ordered FeGa₀.₂Al₀.₈ in P4/mmm was studied in r2SCAN+DMFT at 600 K with a fixed double counting, paramagnetic, with an assumed rate for phonons, where its DMFT resistivity at 600 K equals 99 uOhm cm and its DMFT Seebeck coefficient at 600 K equals -6.9 μV/K.